Simulation summary

With PET-OMat-S (machine-learned potential), we obtain for Al5As4Sb in I-4 a frequency of the lowest Γ-point optical mode (negative values denote imaginary frequencies) of 97.55 1/cm, a mean κ_lat (T = 300 K) of 36.68 W/(m·K), a κ_L (⊥ c, 300 K) of 36.97 W/(m·K), a c-axis κ_lat at room temperature of 36.10 W/(m·K) and a mean κ_lat of the monoisotopic crystal at room temperature of 37.02 W/(m·K).
With PET-OMAD-S (machine-learned potential), we obtain for BiCuAg in I4mm, #107 (on the lattice of AgCuIn) a frequency of the lowest Γ-point optical mode (negative values denote imaginary frequencies) of 107.1 1/cm.